Within r2SCAN+rVV10, the band of the symmetric Si-C stretch of CH3 bonded to Si (one mode per cell) on amorphous SiO2 with 4.1 Si-CH3 per nm² (1.5 nm² cell) (remark: one small patch, and a learned potential made the glass) is found to have an average bond length for the stretching mode of 1.845 Å and a Cartesian interatomic force constant along the bond of 16.2 eV/Å².

The band of the Mo-O stretch of O bonded to two Al and Mo (mixed with the skeletal bend at Al bonded to six O; one mode per cell) at the reacting site after the step MoF6 → MoF5* + F* on Al2O3(0001) (α phase, bare surface) (1.4 nm² cell) was studied in rev-vdW-DF2 (remark: the product may have lower forms), where its average bond length for the stretching mode equals 1.819 Å.

The band of the N-H stretch of hydrogen-bonded NH2 bonded to Si (the higher in wavenumber of 2 such; one mode per cell) at the reacting site before the step N-H* + N-Hf(NH2)3* → (N)2Hf(NH2)2* + NH3 (earlier: HfCl4 binds at N-H and loses Cl as HCl, then NH3 replaces the grafted group's Cl with NH2, releasing HCl (three times)) on β-Si3N4(0001) with 6.0 NH2 and 6.0 NH per nm² (1.5 nm² cell) was studied in rev-vdW-DF2, where its average bond length for the stretching mode equals 1.034 Å.

Within rev-vdW-DF2, the band of the Ge-H stretch of GeH bonded to Ge and two Si (one mode per cell) at the reacting site before the step CH3* + H* → CH4(g) (at two bonded surface atoms (Ge-CH3 and Ge-H)) on otherwise H-covered Si(110) (1.3 nm² cell) is found to have an average bond length for the stretching mode of 1.557 Å.